First-principles data

Calculations on a (110) thin film of CaMgAuIn (about 12 Å thick (on the ordered crystal's own axes), with Cd for the outermost In) with HSE12s (remark: doubtful) yield a DOS within ~0.2 eV of E_F of 0.509 states/eV per atom.